At the PBE-1/2 on Cl 3p level, Be1 Cl1 F1 in P212121 (shells: Cl 3p) shows an excess of the least direct gap over the band gap in PBE-1/2 on Cl 3p of 0.00 eV.